DFT (LDA) gives Zn substituting for Cu in SrLaCuTe3 (space group Cmcm) (1 in 6) (remark: doubtful: it includes the strain energy of another functional's geometry) a substitution energy of 0.26 eV.